Calculated properties

Crystal	System	Method	Ti-Cl distance [Å]	Minimum Ti–OH bond distance [Å]	d_max(Ti–OH) [Å]	d_min(Ti–OH2) [Å]	Length of the longest titanium–water bond [Å]
aqueous [TiCl(OH)2(H2O)3]	octahedral, doublet	B3LYP-D4/C-PCM with no outer waters	2.532	1.876	1.940	2.166	2.283